DFT results

reaction of Hf(CH<sub>3</sub>O)I<sub>3</sub> with CH<sub>3</sub>OH to form Hf(CH<sub>3</sub>O)<sub>2</sub>I<sub>2</sub> and HI in the gas phase by PBE0-D3(BJ)//ωB97X-D3(BJ) (remark: the same calculation in ωB97M-V missed its lab check on transition metals' reaction enthalpies) -> ΔH<sub>rxn</sub> at 298 K -1.3 kJ mol⁻¹
gas-phase oxidative addition Ru(cod)(CO)2 + SiH2Cl2 → Ru(SiH2Cl)(cod)Cl(CO)2, cod: 1,5-cyclooctadiene by ωB97M-V//ωB97X-D3(BJ) (remark: this method missed its lab check on transition metals' reaction enthalpies) -> ΔH<sub>rxn</sub> at 298 K -118.3 kJ mol⁻¹, Gibbs free energy of the products relative to the reactants at 100 °C and 1 bar -48.6 kJ mol⁻¹, Gibbs free energy of the products relative to the reactants at 200 °C and 1 bar -29.8 kJ mol⁻¹, Gibbs free energy of the products relative to the reactants at 300 °C and 1 bar -11.1 kJ mol⁻¹, Gibbs free energy of the products relative to the reactants at 400 °C and 1 bar 7.5 kJ mol⁻¹
reaction of Al(CH<sub>3</sub>)<sub>2</sub>Cl with PH<sub>3</sub> to form Al(CH<sub>3</sub>)(PH<sub>2</sub>)Cl and CH<sub>4</sub> in the gas phase by PW6B95-D3(BJ)//ωB97X-D3(BJ) -> ΔH<sub>rxn</sub> at 298 K -47.6 kJ mol⁻¹
reaction of PtF<sub>6</sub> with PH<sub>3</sub> to form Pt(PH<sub>2</sub>)F<sub>5</sub> and HF in the gas phase by r2SCAN-D4//ωB97X-D3(BJ) (remark: the same calculation in ωB97M-V missed its lab check on transition metals' reaction enthalpies; a species has a lower, rearranged form; strong spin-orbit coupling is left out; a species is a high-lying triplet, not what would really form) -> ΔH<sub>rxn</sub> at 298 K -182.4 kJ mol⁻¹
oxidative addition W(CO)<sub>5</sub>(g) + H<sub>2</sub>S(g) → WH(SH)(CO)<sub>5</sub>(g) by PBE0-D3(BJ)//ωB97X-D3(BJ) (remark: the same calculation in ωB97M-V missed its lab check on transition metals' reaction enthalpies; the path may end in a higher isomer of the product) -> ΔH<sub>rxn</sub> at 298 K -70.8 kJ mol⁻¹
gas-phase protolysis Sc(Me-amd)Cp2 + HI → Sc(Me-amd)CpI + CpH, Me-amd: N,N'-dimethylacetamidinate by PBE0-D3(BJ)//ωB97X-D3(BJ) (remark: the same calculation in ωB97M-V missed its lab check on transition metals' reaction enthalpies) -> ΔH<sub>rxn</sub> at 298 K -29.6 kJ mol⁻¹
the gas-phase protolysis ScCp2Cl + N2H4 → Sc(NH2NH)Cp2 + HCl by ωB97M-V//ωB97X-D3(BJ) (remark: this method missed its lab check on transition metals' reaction enthalpies) -> ΔH<sub>rxn</sub> at 298 K 83.8 kJ mol⁻¹, Gibbs free energy of the products relative to the reactants at 100 °C and 1 bar 96.2 kJ mol⁻¹, Gibbs free energy of the products relative to the reactants at 200 °C and 1 bar 99.0 kJ mol⁻¹, Gibbs free energy of the products relative to the reactants at 300 °C and 1 bar 101.5 kJ mol⁻¹, Gibbs free energy of the products relative to the reactants at 400 °C and 1 bar 103.8 kJ mol⁻¹
reaction of Zr(NH<sub>2</sub>)Cl<sub>3</sub> with NH<sub>3</sub> to form Zr(NH<sub>2</sub>)<sub>2</sub>Cl<sub>2</sub> and HCl in the gas phase by r2SCAN-D4//ωB97X-D3(BJ) (remark: the same calculation in ωB97M-V missed its lab check on transition metals' reaction enthalpies) -> ΔH<sub>rxn</sub> at 298 K 87.4 kJ mol⁻¹